amorphous InGaZnO4 of low density (5.53 g/cm³), O atom (bonded to 4 In; 3.82 Å from the defect) at interstitial H (charge -1; as a hydroxyl; nearest metals Zn at 2.4 Å, Ga at 2.5 Å, In at 2.5 Å, In at 2.8 Å and Ga at 3.2 Å) by LAK on r2SCAN geometries (remark: such values missed their lab check; a learned potential made the glass; metals trap two of the electrons, and in HSE06 such forms are almost never as stable as charge +1; includes a lasting rearrangement of the glass) => C_Q (e²qQ/h) of ¹⁷O -3.46 MHz